At the PBEsol on HSE06 geometries level, interstitial Ru in wurtzite GaN (P63mc) (charge +1, spin 1/2, about Cs symmetry, nucleus: N with 4 Ga at 1.92 to 2.03 Å and 1 Ru at 2.50 Å, 2.5 Å from the atom with the most spin) (remark: this charge is never the stable one; the sign means little, as η is near 1) shows a quadrupole coupling eQVzz/h of ¹⁴N of -0.40 MHz.
According to r2SCAN on HSE06 geometries, H_i–H_i in zinc-blende BN (charge +1, spin 1/2, about C3v symmetry, nucleus: N with 4 B at 1.51 to 1.57 Å, 3.07 Å from the atom with the most spin, mean of 3 alike) (remark: this charge is never the stable one; the sign means little, as η is near 1) has a quadrupole coupling eQVzz/h of ¹⁴N of 0.11 MHz.
According to r2SCAN on HSE06 geometries, Ge on Al's site next to Mg on Al's site in wurtzite AlN (P63mc) (charge +1, spin 1/2, about Cs symmetry, nucleus: N with 3 Al at 1.91 Å and 1 Mg at 2.20 Å, with the most spin) has a quadrupole coupling eQVzz/h of ¹⁴N of 4.10 MHz and a net spin on the atom (in its Voronoi cell) of 0.528 electrons.
At the r2SCAN on HSE06 geometries level, Ir on Si's site in beta-Si3N4 (P63/m) (charge -1, spin 1, about Cs symmetry, nucleus: N with 2 Si at 1.66 to 1.67 Å and 1 Ir at 1.94 Å, 1.94 Å from the atom with the most spin) (remark: the ground state is unsure) shows a quadrupole coupling eQVzz/h of ¹⁴N of -1.58 MHz and a net spin on the atom (in its Voronoi cell) of 0.216 electrons.